First-principles data

Task: estimate the r²SCAN result for orthorhombic In2SnTe in No. 51.
Answer: density 5.35 g cm⁻³, signed distance to the hull of all other phases (positive above) 39 meV atom⁻¹, atomisation energy per atom 2.78 eV per atom and density of states at the Fermi level 0.10 per eV per atom

Q: What does HSE give for tetragonal LiGaSn2P4 in No. 82?
A: The E_form is -0.29 eV per atom.

Q: What does r²SCAN give for monoclinic ZrNb2O7 in No. 8?
A: The density is 4.54 g cm⁻³, the signed distance to the hull of all other phases (positive above) is 41 meV atom⁻¹ and the atomisation energy per atom is 6.95 eV per atom.

Q: What does DD-r2SCANH with spin-orbit coupling give for trigonal Mg4Nb2O9 in No. 165?
A: The DD-r²SCANH direct–fundamental gap difference Eg,dir − Eg is 0.00 eV.

Task: estimate the r2SCAN+rVV10 result for FeGa2Te4 in I-4.
Answer: site magnetic moment (max.) 3.31 μB, saturation magnetization 0.00 T and energy gain of the FM state over the most stable alternative spin configuration -14.8 meV per magnetic atom

Q: What does r²SCAN give for tetragonal CsRb2In6 in No. 139?
A: The V/N is 41.9 Å^3/atom.

Q: What does r2SCAN+rVV10 give for the (101) surface plane of orthorhombic CsRbKAuPb3Sn in No. 31?
A: The surface formation energy is 0.28 J/m2.

Task: estimate the r2SCAN+U result for monoclinic Cu2CoScO5 in No. 9.
Answer: net magnetization 0.00 μ_B/atom